Simulation summary

Bi3CuO6 (No. 10) by hybrid DFT (HSE06) (remark: without LO-TO splitting) -> ω_max(Γ) 617 cm⁻¹
ordered Cd0.5Hg0.5Se (No. 8), under biaxial strain of +1.5% in the (001) plane, other dimensions fixed by DFT (PBEsol) (remark: without LO-TO splitting) -> ω_max(Γ) 172 cm⁻¹
PbPdCl6 (No. 166) by DFT (PBEsol) (remark: without LO-TO splitting) -> ω_max(Γ) 324 cm⁻¹
PtRbO6Cl (No. 149), ε = +1% along [0001], all other strain components zero by DFT (r2SCAN) (remark: without LO-TO splitting) -> ω_max(Γ) 748 cm⁻¹